Simulation summary

Calculations on one adsorbed Hf atom on an Ag(100) substrate with r2SCAN+rVV10 (remark: this method missed its lab check on metal adatoms) yield an adsorption energy relative to the free atom (negative = bound) of -3.534 eV.
Calculations on the short-circuited Pt/o-Hf0.5Zr0.5O2/Pt heterostructure (polar Pca2_1 phase, all layers (111)-oriented) (6 cation planes thick, ordered alloy, fcc Pt strained to fit the film, abrupt single-domain model, polarization counted from cubic fluorite, with 1 O removed for each outermost cation at its top interface, polarized toward the top interface) with RPBE on r2SCAN+rVV10 geometries (remark: not checked against measurements; an electrode reconstructed; the film became polar in the plane at an interface; an electrode reconstructed in the reference capacitor) yield a change in electron barrier height at the top interface relative to the stoichiometric interface of -1.08 eV.
Calculations on an extra Y atom in hydrogenated amorphous silicon carbide (SiC:H) with 42% H (charge +1, mean over cells) with r2SCAN+rVV10 on r2SCAN geometries (remark: not checked against measurements; the glass is a bond-switching model; a lower path may be missing) yield a ΔE‡ for 10 Å migration from the lowest-energy site of 3.02 eV.
With HSE06, we obtain for a defect pair of an O monovacancy and In on the Zn site (V(O)–In(Zn)) in zincite (zinc monoxide) (net magnetization 0 μB (q = +3), 1 μB (q = +2), metastable geometry for q = +3) (remark: one charge is never the lowest (negative U); the pair isn't bound at some charges; one vibration describes it poorly; such values missed their lab check) a SHR in charge state +3, from the geometry of charge state +2 of 83, an accepting-mode phonon energy ħΩ for charge state +3, along the +3/+2 configuration coordinate of 10 meV, a SHR in charge state +2, from the geometry of charge state +3 of 79, an accepting-mode phonon energy ħΩ for charge state +2, along the +3/+2 configuration coordinate of 15 meV and an emission FWHM at 0 K for electron capture in charge state +3 of 0.35 eV.
With HSE06, we obtain for Mn at an interstitial site (Mn(i)) in cubic Al3InP4 (P-43m, #215) (ordered alloy) (remark: a lower state may be missing; less sure for a partly filled d or f shell; the host's gap may be too narrow; this method missed its lab check) an ε(2+/+) − Ev of 1.57 eV, an Ec − ε(2+/+) of 0.83 eV, an ε(+/0) − Ev of 2.22 eV and an Ec − ε(+/0) of 0.18 eV.
With RPBE ΔSCF on r2SCAN+rVV10 geometries, we obtain for an O atom (bonded to C and Si, and to Si of the surface) of intact adsorbed Si(OEt)4 on clean (010)-oriented NiSi surface (Pnma convention, b shorter than a and c) (adsorbed at an areal density of 0.44/nm²) (remark: its lab check passed, but had no case like this; the thin slab distorts; the surface is metastable, as it has a lower form) an O 1s BE (vs. EF, one-point calibration to experiment) of 533.89 eV.
Calculations on Mn at the coincidence interface of Ru(0001) with O-terminated α-quartz SiO2(0001) (substituting for Ru 0.7 Å from the interface plane, one solute atom per 0.82 nm², matched at 13:4 surface cells, rotated by 13.9°, SiO2 strained by -0.9% and -0.9%) with r2SCAN (remark: not checked against measurements; an idealized interface, with no sites tried inside the SiO2) yield an energy change on moving the solute from a substitutional site in bulk Ru to the segregation site of -1.27 eV.
Calculations on the recoil ejection of F from the surface of reconstructed amorphous Al2O3 with F (9.44 eV F recoil perpendicular to and away from the surface, site 1.58 Å below the outermost atom, 2 F–Al surface bonds, cell area 1.11 nm², 0 K, one run) with r2SCAN molecular dynamics (remark: a learned potential made the glass) yield a local magnetic moment in the atomic spheres of the F at 5.63 fs of 0.00 μB, a local magnetic moment in the atomic spheres of the F at 11.9 fs of 0.00 μB, a local magnetic moment in the atomic spheres of the F at 17.93 fs of 0.00 μB, a local magnetic moment in the atomic spheres of the F at 26.36 fs of 0.00 μB, a local magnetic moment in the atomic spheres of the F at 36.29 fs of 0.31 μB and a local magnetic moment in the atomic spheres of the F at 47.66 fs of 0.43 μB.
Calculations on the AbbA CbA-stacked HfSSe/GaSe heterobilayer with HfSSe on top (S-Hf-Se from the bottom) (stacking listed bottom to top, anions in uppercase, layers strained to a common in-plane lattice constant) with r2SCAN+rVV10 (remark: not checked against measurements) yield a valence band edge vs. the vacuum level above the top surface (at 0.17 of the way along Γ→K) of -6.067 eV, a wavefunction weight on layer 1 from the bottom at the valence band edge Ev of 87 %, a wavefunction weight on layer 2 from the bottom at the valence band edge Ev of 13 %, a conduction band edge at M with respect to the vacuum level above the slab of -5.014 eV, a layer-projected weight of the conduction band minimum (CBM) on layer 1 from the bottom of 1 % and a layer-projected weight of the conduction band minimum (CBM) on layer 2 from the bottom of 99 %.
With r2SCAN, we obtain for F on O's site next to Ge on Y's site in cubic Y2O3 (Ia-3) (charge -2, on the Y site with 6 O at 2.25 to 2.33 Å) (remark: such values missed their lab check) an initial-state O 1s core-level binding energy shift relative to the pristine crystal for an atom 2.9 Å from the defect center of -0.09 eV, an initial-state chemical shift of the oxygen 1s binding energy with respect to the defect-free host, averaged over 2 atoms 3.1 Å from the defect centre (3rd of 3 environments at that distance in descending order of value) of -1.00 eV, an O 1s BE(defective) − BE(pristine), initial state only, single atom, 2nd highest value of 3 kinds of site at 3.1 Å from the defect centre of -0.44 eV, an initial-state O 1s BE shift vs. pristine bulk (one atom at 3.1 Å from the defect center, highest-valued of 3 distinct environments there) of -0.37 eV, an initial-state O 1s core-level binding energy shift relative to the pristine crystal for an atom 3.2 Å from the defect center of -0.08 eV and an initial-state O 1s core-level binding energy shift relative to the pristine crystal for an atom 3.4 Å from the defect center of -0.39 eV.
Calculations on Si grain-boundary diffusion in the Σ = 11 (113)[1-10] symmetric tilt GB of FCC Al with PBEsol (remark: the same calculation in r2SCAN missed its lab check) yield an energy difference between substitutional Si and the most stable state of Si there of 0.00 eV, an E(Si_Al + V_Al pair) − E(most stable Si state there) of 0.66 eV and an energy of interstitial or interstitialcy Si above the most favourable Si configuration there of 1.00 eV.
Calculations on silicon at the coincidence-lattice interface between the (111) face of Rh and the (0001) face of Ti (in place of the most compressed Rh, solute density 1 per 1.00 nm², commensurate at 16:13 surface cells, rotated through 13.9°, Ti lattice strained by 1.6% and 1.6%) with r2SCAN (remark: not checked against measurements; an idealized interface, with no sites tried inside the Ti; a lower structure may exist) yield an energy change on moving the solute from a substitutional site in bulk Rh to the segregation site of 0.08 eV.
With DD-PBE0 on r2SCAN geometries, we obtain for an interstitial Mn in organosilicate glass (SiCOH) with a methyl-to-Si ratio of 1 (EF − E_VBM = Eg/2) (remark: not checked against measurements; the glass is a bond-switching model; a higher charge may be more stable; no lower charge was tried) an equilibrium charge state of 2 e.
With rev-vdW-DF2 on r2SCAN+rVV10 geometries, we obtain for 1T-ZrS2 monolayer, free-standing, with one top-side S point vacancy and one Zr atom (remark: not checked against measurements) a barrier to cross the sheet from its most stable binding site of 2.11 eV.
Calculations on a surface Si atom (bonded to H and 2 Si, and to P of the adsorbate; 1.5 Å below the adsorbate-free surface's top heavy atom) beside reacted PCl3 (split into Cl2P (on Si) and Cl (on Si)) on (OH + H)/Si(100)-(2×1) (one pair per dimer, all OH on one side of the row) (adsorbed at an areal density of 0.85/nm²) with r2SCAN ΔSCF on r2SCAN+rVV10 geometries (remark: its lab check passed, but had no case like this; the surface is metastable, as it has a lower form; other products may be lower) yield a Si 2p3/2 binding energy (referenced to the vacuum level of the adsorbate-free surface, calibrated to one measured line) of 104.06 eV, a Si 2p3/2 core-level shift with respect to the substrate line of 0.49 eV, a ΔBE_initial(Si 2p3/2) vs. substrate peak of 0.24 eV and a final-state (screening) contribution to the Si 2p3/2 binding energy shift from the substrate line of 0.25 eV.
Calculations on Mg-doped layered hexagonal BeO (4.17% of cation sites, layers held flat) (zero stress, one Be46Mg2O48 special quasirandom structure (SQS)) with LDA (remark: not checked against measurements) yield a ΔE vs. wurtzite (B4) of 321.4 meV per formula unit.
With r2SCAN + T-matrix and Boltzmann transport, we obtain for Cr on the Al site (Cr(Al)) in wurtzite aluminium nitride (P63mc, #186) (neutral defect with 3 unpaired electrons, concentration 1 × 10²⁰ cm⁻³, directionally averaged) (remark: this method missed its lab check; leaves out scattering by the defect's spin or reorientation) a κL at 200 K of 203 W/(m·K), a κL at 400 K of 114 W/(m·K) and a κL at 600 K of 80.8 W/(m·K).
Calculations on breakdown of CHC(C)O already adsorbed on Al/Ru-terminated RuAl(110) into CCO* and CH* with harmonic transition-state theory on optB88-vdW//rev-vdW-DF2 (remark: the same calculation in rev-vdW-DF2 missed its lab check on barriers) yield a log10(kf/s⁻¹) at 200 °C of 11.9, a log10(kf/s⁻¹) at 300 °C of 12.1, a log10(kf/s⁻¹) at 400 °C of 12.3 and a log10 of the reverse rate constant in s⁻¹ at 300 °C, per site at unit coverages of 3.6.
With r2SCAN, we obtain for a Zn atom (neighbours O at 1.88, 1.90 and 1.93 Å; nearest metal Zn at 2.84 Å; 2.27 Å from the defect) at an O vacancy (charge +2; the missing O was bonded to 1 Ga and 2 Zn; nearest metals Zn at 2.3 Å, Zn at 2.4 Å, Zn at 2.9 Å, Ga at 3.0 Å and Ga at 3.1 Å) in amorphous 1:3:6 indium-gallium-zinc oxide (remark: such values missed their lab check; a learned potential made the glass; includes a lasting rearrangement of the glass) a C_Q(⁶⁷Zn) of 47.4 MHz and an EFG tensor asymmetry of 0.37.
Calculations on an O atom (bonded to 2 Ga and 2 Zn; 3.70 Å from the defect) at interstitial H (charge +1; as a hydroxyl; nearest metals Ga at 2.3 Å, Zn at 2.4 Å, Ga at 2.5 Å, Ga at 2.5 Å and Zn at 2.6 Å) in amorphous gallium zinc oxide with an atomic Ga:Zn ratio of 2:1 with r2SCAN (remark: not checked against measurements; a learned potential made the glass; without the cell's charged background, about 0.2 eV higher per unit of positive charge; with the core hole its sign may differ) yield an initial-state O 1s binding energy relative to the average for oxygen in the defect-free film of 1.24 eV and an initial-state ΔBE(O 1s) vs. the same atom without the defect of 0.22 eV.
Calculations on Er on Ga's site in zinc-blende GaP (F-43m) (with the pure elements as reservoirs) with HSE06 (remark: the guest's 4f shell is frozen; not checked against measurements) yield a formation energy with the Fermi level at midgap of -0.09 eV, an equilibrium charge state for a mid-gap Fermi level of 0.00 e and a formation energy in the 0 charge state with the Fermi level at the valence band maximum of -0.09 eV.
Calculations on Y on Hf's site next to interstitial Cu in monoclinic HfO2 (P21/c) (charge -1, spin 1/2, about C1 symmetry, nucleus: Hf with 7 O at 2.02 to 2.32 Å and 1 Cu at 2.57 Å, 2.57 Å from the atom with the most spin) with HSE06 (remark: this charge is never the stable one) yield a spin-up minus spin-down electron count in the atom's Voronoi cell of 0.148 electrons, an integrated s spin density inside the atomic PAW sphere of 0.002 electrons, a p-orbital spin population in the atom's PAW sphere of 0.004 electrons and an atomic d spin population ρd (PAW sphere) of 0.131 electrons.
With LC-ωPBE-D3(BJ)/SMD//B3LYP-D4, we obtain for the aqueous oxidation of the Si-Si bond of SiH2(SiH3)-SiH3 (a cluster model of silicon) by H2O2 with HCl (3 further explicit waters, etchant at 1 mol/L, its parts already together, one-step oxidation) (remark: this method missed its lab check) an activation Gibbs energy ΔG‡ with respect to separated reactants, 2 Si–O bonds forming as Si–Si and O–O bonds break, with 2 H transfers, 25 °C of 150.2 kJ mol⁻¹.
Calculations on an unsupported 6-cation-layer (001) slab cleaved from ferroelectric o-ZrO2 (Pca21) (polar axis ∥ c, 1×2 cell (53 Å²), per cell: 2 OH⁻ added on the (+) face, as many H⁺ on the (−) face, 2 mid-film Zr replaced by Nd, 1 O vacancy) with LDA on r2SCAN+rVV10 geometries (remark: not checked against measurements; includes a rearrangement of a face; sensitive to the arrangement of H; its sign can depend on which middle layer the dopants took) yield a doping-induced shift of the vacuum level at the positive polar face relative to that at the negative polar face of -1.37 eV.
With r2SCAN, we obtain for an O atom (bonded to 2 Ga and 1 Zn at 1.86 to 1.91 Å) in amorphous 1:4:1 indium-gallium-zinc oxide (no defects, quench #7) (remark: such values missed their lab check; a learned potential made the glass) a C_Q(¹⁷O) of 5.77 MHz and an EFG tensor asymmetry of 0.48.
Calculations on Re on the Ga site (Re(Ga)) in hexagonal gallium mononitride (charge +1, spin 1/2, about Cs symmetry, nucleus: Ga with 4 N at 1.93 to 1.97 Å, 3.15 Å from the atom with the most spin) with r2SCAN on HSE06 geometries (remark: the isotropic part lacks core polarization; in a test radical the isotropic part was over 25% off the all-electron value) yield a ⁶⁹Ga isotropic hyperfine coupling of -9.61 MHz and a ⁶⁹Ga anisotropic hyperfine parameter b (A∥ = a + 2b) of 0.33 MHz.
With HSE06 on r2SCAN geometries, we obtain for an O atom (bonded to 3 In and 1 Zn at 2.10 to 2.26 Å) in amorphous indium zinc oxide with an atomic In:Zn ratio of 1:3 (no defects, quench #5) (remark: such values missed their lab check; a learned potential made the glass) a C_Q(¹⁷O) of -2.14 MHz.
Calculations on (Ca, Sn)-codoped w-GaN with Ca on 4.17% and Sn on 4.17% of cation sites (single-domain, fully relaxed Ga44Ca2Sn2N48 supercell, one special quasi-random structure) with r2SCAN (remark: the same calculation in r2SCAN+rVV10 missed its lab check) yield a 33 component of the piezoelectric strain tensor d of 3.2 pm/V, a 31 component of the piezoelectric strain tensor d of -1.6 pm/V, a 15 component of the piezoelectric strain tensor d of -3.4 pm/V and a piezoelectric strain coefficient d33,f of a laterally clamped film, along c of 2.30 pm/V.
With PBEsol on HSE06 geometries, we obtain for a defect pair of Si on the Zr site and Ge on the Zr site (Si(Zr)–Ge(Zr)) in monoclinic zirconium(IV) oxide (P21/c, #14) (charge -1, spin 1/2, about C1 symmetry, nucleus: Zr with 7 O at 2.05 to 2.27 Å, 3.64 Å from the atom with the most spin) (remark: this charge is never the stable one; the isotropic part lacks core polarization) a Zr-91 spin-dipolar hyperfine constant A_dip (A∥ = A_iso + 2A_dip) of -1.30 MHz.
Calculations on the O atom (of those within 4 Å) whose 1s level changes most at an O vacancy (charge +2) in amorphous In-Ga-Zn oxide (In:Ga:Zn = 3:1:2) with LAK with a full core hole on r2SCAN geometries (remark: such values missed their lab check; a learned potential made the glass; some sites aren't minima in HSE06; some sites include a lasting rearrangement of the glass) yield a change in onset energy of an atom's O K-edge absorption on introducing the defect, highest of 29 sites of 0.58 eV, a 1σ(ΔE_onset) for O K-edge absorption over 29 sites of 0.45 eV, an O K-edge NEXAFS onset shift from the defect-free reference at the same atom, averaged over 6 sites with 2 In, 1 Ga and 1 Zn nearest neighbors of -0.15 eV, an E_onset(defect) − E_onset(defect-free) for the O K edge of the same atom, averaged over the 5 sites bound to 2 In and 2 Zn of -0.16 eV, a per-atom defect-induced shift of the O K-edge onset, averaged over the 3 O sites coordinated by 3 In of -0.37 eV and an O K-edge NEXAFS onset shift from the defect-free reference at the same atom, averaged over 3 sites with 1 In, 1 Ga and 1 Zn nearest neighbors of -0.38 eV.
Calculations on an O atom (bonded to 3 Zr at 2.02 to 2.12 Å; 2.7 Å from the defect's centre; 4.3 Å into the amorphous ZrO2 from the interface) at an O vacancy (charge +1; spin moment 1 μB; 5.6 Å into the amorphous ZrO2 from the interface) in a stack of amorphous ZrO2/amorphous Al2O3 heterostructure with PBEsol ΔSCF on HSE06 geometries (remark: atoms' shifts narrowly missed their lab check; one small model of the interface; the mean of any spin-split line; includes a wider rearrangement of the stack) yield an O 1s BE shift vs. the same atom without the defect of 0.12 eV.
Calculations on the metal with the most spin at an O vacancy holding one H (charge 0; with one electron trapped on metals) in amorphous indium gallium oxide with an atomic In:Ga ratio of 1:5 with LAK on r2SCAN geometries (remark: not checked against measurements; a learned potential made the glass; the isotropic part lacks core polarization; such forms are almost never the stable ones; some sites may ionize in a larger cell) yield an average ⁶⁹Ga A_iso over 17 sites where that is Ga of 2715 MHz, a minimum isotropic hyperfine coupling constant of ⁶⁹Ga over 17 sites where that is Ga of 1113 MHz, a highest isotropic hyperfine coupling of gallium-69 over 17 sites where that is Ga of 4098 MHz, a scatter (1σ) of the isotropic ⁶⁹Ga hyperfine coupling over 17 sites where that is Ga of 924 MHz, an isotropic ⁶⁹Ga hyperfine coupling (mean over the 13 sites where it's bonded to 3 O) of 2857 MHz and an isotropic ⁶⁹Ga hyperfine coupling (mean over the 4 sites where it's bonded to 4 O) of 2255 MHz.